First-principles data

Li2HfN2(10-11) in P-3m1, #164, 10.0 Å thick film by PBE0@PBE → EA 1.60 eV
Sb2STe2 in R3m, #160, freestanding sheet, 1L nanosheet by PBE+D3(BJ) (remark: doubtful) → EA 3.93 eV
BiInSe3 in R3m, #160, freestanding sheet, number of layers: 2 by LDA (remark: doubtful) → EA 4.84 eV
ordered HfS1.5Se0.5, freestanding sheet by HSE06 → EA 4.80 eV
corundum-type Ga2O3(0001), 13.5 Å thick film by HSE06@PBE → EA 3.70 eV; vs measured: Ga2O3 (C2/m): electron affinity = 4 eV
MgHfN2(110) in I-42d, #122, 5.1 Å thick film by optB88-vdW → EA 2.55 eV
ordered Ga0.4Al0.6P(010) in Cm, #8, 3.9 Å thick film by LDA → EA 3.99 eV
TiSiC2(11-20) in P6_3mc, #186, 4.8 Å thick film by PBEsol → EA 4.32 eV
ordered Sn0.25Si0.75(11-20) in P3m1, #156, slab thickness 6.0 Å, H-passivated by PBEsol → EA 3.11 eV
BaCl2, (10-10)-cut slab, thickness ≈ 14 Å, I substituted for the outermost Cl by PBEsol+SOC → EA 2.91 eV
CsKO in F-43m, (110) surface, 11.7 Å film by HSE06@PBE → EA 1.02 eV
CuInSSe(11-20) in P3m1, #156, 4.0 Å thick film by MS2 → EA 3.90 eV
CdInAlO4(11-20) in R3m, #160, 8.4 Å thick film by PBE → EA 4.71 eV
B4 MgS(10-10), 10.5 Å thick film by HSE06@PBE → EA 2.80 eV
α-quartz SiO2(0001) in P3_121, #152, 9.1 Å thick film by HSE06@PBE → EA 4.12 eV; vs measured: SiO2 (amorphous): electron affinity = 0.9 eV (300 K, approximate)
fluorite CdF2(111) in Fm-3m, #225, 15.9 Å thick film by PBEsol → EA 5.39 eV; vs measured: CdF2 (fluorite, Fm-3m): electron affinity = 4 eV (single crystal, photoemission yield)